amorphous 4:1:1 indium-gallium-zinc oxide, O atom (bonded to 2 In and 1 Ga at 1.85 to 2.25 Å), defect-free quenched configuration #3 by LAK on r2SCAN geometries (remark: such values missed their lab check; a learned potential made the glass) → nuclear quadrupole coupling constant C_Q of ¹⁷O 5.26 MHz
gas-phase reaction Sc(OtBu)3 → Sc(OH)(OtBu)2 + Me2C=CH2 by ωB97M(2)//PBE0-D3(BJ) (remark: not checked against measurements) → enthalpy of activation, ΔH‡, at T = 298 K for one step 269.1 kJ mol⁻¹
monoclinic hafnium dioxide [P21/c, monoclinic], Ta_i defect, spin-polarized, total moment 0 μB at charge state +1 and 1 μB at charge state 0 by HISS (remark: this method missed its lab check) → (+1/0) charge transition level above the VBM 5.34 eV, (+1/0) charge transition level below the CBM 1.24 eV
4H-carborundum, Cu_Si defect, 4H polytype, charge -1, spin 1, on the hexagonal site of Si, about C3v symmetry, nucleus: C with 4 Si at 1.88 to 1.90 Å, 4.76 Å from the atom with the most spin, mean of 6 alike by PBEsol on HSE06 geometries (remark: not fully relaxed) → ¹³C isotropic hyperfine parameter a_iso 5.36 MHz, dipolar ¹³C hyperfine coupling constant T (A∥ = a_iso + 2T) 2.13 MHz, net unpaired spin inside the atomic Voronoi polyhedron 0.039 electrons
reaction MoHF5* + H* → MoF5* + H2* on the Mo(110) surface by RPBE//rev-vdW-DF2 (remark: only an estimate, as no saddle converged) → activation energy E_a (reference: reactants adsorbed separately) 1.22 eV
beta-Si3N4 (0001) surface, 6.0 NH2/nm² + 6.0 NH/nm², reaction N-H* + N-Hf(NH2)3* → (N)2Hf(NH2)2* + NH3 (condensation; following N-H* + HfCl4 → N-HfCl3* + HCl and then N-HfCl3* + NH3 → N-HfCl2(NH2)* + HCl and then N-HfCl2(NH2)* + NH3 → N-HfCl(NH2)2* + HCl and then N-HfCl(NH2)2* + NH3 → N-Hf(NH2)3* + HCl; the grafted Hf is bonded to one N and two NH2 of the surface), in-plane supercell area 1.50 nm² by transition-state theory on ωB97M-V//r2SCAN+rVV10 (remark: not checked against measurements) → base-10 logarithm of the barrier-crossing rate constant in s⁻¹ at 100 °C 9.6, base-10 logarithm of the barrier-crossing rate constant in s⁻¹ at 200 °C 10.3, base-10 logarithm of the barrier-crossing rate constant in s⁻¹ at 300 °C 10.8, base-10 logarithm of the barrier-crossing rate constant in s⁻¹ at 400 °C 11.1
TiAlN2 [I41/amd, tetragonal], alloy with an ordered atomic arrangement by r²SCAN → mean net Bader charge per Ti atom 1.84 e, mean net Bader charge per Al atom 2.54 e, mean net Bader charge per N atom -2.19 e
S at the Σ11 (113)[1-10] symmetric tilt grain boundary in fcc Cu, substituting on the most compressed Cu site, one solute atom per 0.85 nm² by r²SCAN (remark: this method missed its lab check) → solute binding energy relative to a substitutional site in bulk Cu, negative if bound 0.00 eV
cleavage of chlorine from surface-bound SiClI, with SiI and Cl both staying adsorbed, on tetragonal MoSi2(112) terminated by silicon by harmonic transition-state theory on RPBE//rev-vdW-DF2 → log10(k_f/s⁻¹) at 200 °C 9.5, log10(k_f/s⁻¹) at 300 °C 10.0, log10(k_f/s⁻¹) at 400 °C 10.4
Si(SiH3)2(OH)-SiH3 + HO2⁻ reaction in water (Si–Si bond oxidation, silicon cluster model), 6 extra explicit H2O, [etchant] = 1 M, multistep oxidation pathway by LC-ωPBE-D3(BJ)/SMD//B3LYP-D4 (remark: this method missed its lab check) → ΔG‡(25 °C, largest rise from reactants or any earlier minimum) 45.4 kJ mol⁻¹, log10 of the per-bond transition state theory rate in s⁻¹ at 25 °C in 1 M etchant 4.8
gas-phase reaction Mo(CO)5 + Si(OH)(CH3)(OSiH3)2 → MoH(OSi(CH3)(OSiH3)2)(CO)5, second reactant: a molecular model of a silanol beside a methyl; surface modeled: a low-k organosilicate by transition-state theory with Eckart tunneling on ωB97M-V//ωB97X-D3(BJ) (remark: not checked against measurements) → log10 of the bimolecular rate constant in cm³/(molecule·s) at 100 °C (high-pressure limit) -25.1, log10 of the bimolecular rate constant in cm³/(molecule·s) at 200 °C (high-pressure limit) -23.4, log10 of the bimolecular rate constant in cm³/(molecule·s) at 300 °C (high-pressure limit) -22.2, log10 of the bimolecular rate constant in cm³/(molecule·s) at 400 °C (high-pressure limit) -21.3
fcc Cu(111) / one sheet of graphene / fcc Cu(111) junction, listed from the bottom up, strained by up to 1.3%, close-packed rows parallel, the two leads aligned, taking the sheet's zigzag rows by rev-vdW-DF2 (remark: the same calculation in r2SCAN missed its lab check; an idealized interface) → work of adhesion (between the graphene and the upper Cu) 0.40 J/m²
C6H6* → c-[CCHCHCHCHCH]* + H* step on the Ru(10-15) slab by harmonic transition-state theory on RPBE//rev-vdW-DF2 → log10(k_f/s⁻¹) at 200 °C 6.5, log10(k_f/s⁻¹) at 300 °C 7.5, log10(k_f/s⁻¹) at 400 °C 8.3, log10 of the reverse rate constant in s⁻¹ at 300 °C, per site at unit coverages 6.9, log10 of the reactive sticking probability at 300 °C -0.9
Y2Pt [Pnma, orthorhombic], short axis b, intermediate axis a, long axis c by r²SCAN → lattice parameter a 7.149 Å, b-axis lattice constant 4.796 Å, cell length c 8.812 Å
a-InGaZnO4, O atom (bonded to 3 In and 1 Ga; 3.81 Å from the defect) at an O vacancy holding one H (charge -1; as H on metal; the missing O was bonded to 1 In and 3 Zn; nearest metals In at 1.4 Å, Zn at 2.2 Å, Zn at 2.4 Å, Zn at 3.0 Å and In at 3.2 Å) by LAK on r2SCAN geometries (remark: such values missed their lab check; a learned potential made the glass; metals trap two of the electrons, and in HSE06 such forms are almost never as stable as charge +1; includes a lasting rearrangement of the glass) → nuclear quadrupole coupling constant C_Q of ¹⁷O -1.46 MHz
bulk GaN (P63mc) in which zinc occupies 2.78% of the gallium positions (impurity density 1.2×10²¹ cm⁻³), neutral dopants in a periodic supercell, undoped r2SCAN lattice parameters, without SOC by r²SCAN (remark: not checked against measurements) → Fermi level penetration into the valence band (rigid bands of the pure host, same hole density) 0.160 eV, g(E_F) of the undoped host in the rigid-band model at equal hole concentration 1.2e+22 per eV per cm³